Computed values

With hybrid DFT (HSE06), we obtain for half-Heusler NbIrGe a calculated minimum direct band gap of 2.005 eV. Calculations on ordered Mg0.75Hg0.25O (space group #44) with RS-DDH yield a calculated minimum direct band gap of 3.048 eV. With LMBJ, we obtain for GaAlN2 (space group R3m) (+2% biaxial strain in the (10-10) plane) a calculated minimum direct band gap of 3.358 eV. With DD-r2SCANH, we obtain for RbMgTeI (space group #156) a calculated minimum direct band gap of 4.241 eV. With M06-SX, we obtain for ordered In0.25Ga0.75P0.25Sb0.5As0.25 (space group #25) (-3% uniaxial strain along [001]) a calculated minimum direct band gap of 0.659 eV. Calculations on ordered Cs1.5Rb0.5LiP (space group #6) (+3% uniaxial strain along [100], other dimensions held) with HSEsol yield a calculated minimum direct band gap of 1.442 eV. With hybrid DFT (HSE06), we obtain for NbVO5 (space group Pmn21) (+2.4% biaxial strain in the (001) plane, other dimensions held) a calculated minimum direct band gap of 3.579 eV. Calculations on VFeSb (space group F-43m) (+1.5% uniaxial strain along [001]) with PBEsol0 yield a calculated minimum direct band gap of 2.747 eV. Calculations on LiCuS (space group P63/mmc) with HSE03 yield a calculated minimum direct band gap of 1.829 eV. With DFT (PBEsol), we obtain for KAgTe (space group P63/mmc) a calculated minimum direct band gap of 0.453 eV. With DFT (LDA), we obtain for LaAgOS (lanthanum silver oxysulfide) (space group #67) (on the lattice of LaAuOS) a calculated minimum direct band gap of 1.521 eV. With DFT (r2SCAN), we obtain for Ba4AsBiO (space group I4mm) (on the lattice of Ba4SbBiO) a calculated minimum direct band gap of 0.990 eV. With HISS+SOC, we obtain for ordered GaAs0.6Sb0.4 (space group #44) a calculated minimum direct band gap of 0.903 eV. In the lab, GaAs0.6Sb0.4 (alloy, F-43m) shows a band gap of 0.95 eV (298 K, E0 transition; flash-evaporated films and bulk samples, optical measurement). With DFT (PBEsol), we obtain for ordered In0.5Al0.5P0.75As0.25 (space group #115) a calculated minimum direct band gap of 1.090 eV. With AM05, we obtain for ZrSi2C3 (space group #44) (-3% uniaxial strain along [010]) a calculated minimum direct band gap of 0.432 eV. Calculations on LiAgAl2Se4 (space group I-4) with hybrid DFT (HSE06) yield a calculated minimum direct band gap of 3.176 eV. With HISS, we obtain for Pb3SnS4 (space group R-3m) (+2.4% biaxial strain in the (0001) plane, other dimensions held) a calculated minimum direct band gap of 0.859 eV, a strain energy of 12.17 meV per atom and an average in-plane stress (σxx + σyy)/2 (tensile > 0) of 2.993 GPa. With evGW0@r2SCAN, we obtain for ScAuGe (space group #216) (+0.8% uniaxial strain along [111]) a calculated minimum direct band gap of 0.942 eV. Calculations on Cs2NaAlBr6 (space group Fm-3m) with TM yield a calculated minimum direct band gap of 2.936 eV. With r2SCAN+rVV10, we obtain for Sc2Se3 (scandium(III) selenide) (space group #12) a calculated minimum direct band gap of 1.627 eV. In experiments on Sc2Se3 (Fddd), the band gap is 2.13 eV. With hybrid DFT (HSE06), we obtain for MgSnP2O8 (space group #12) (-0.5% biaxial strain in the (100) plane) a calculated minimum direct band gap of 5.032 eV. With r2SCAN+rVV10+SOC, we obtain for Rb2TiCl4Br2 (space group I4/mmm) a calculated minimum direct band gap of 1.954 eV. Calculations on SnGeSi4 (space group P3m1) (at 4 GPa) with PBE0 yield a calculated minimum direct band gap of 1.736 eV. With SCAN0, we obtain for LiLuS2 (space group P-3m1) a calculated minimum direct band gap of 4.732 eV.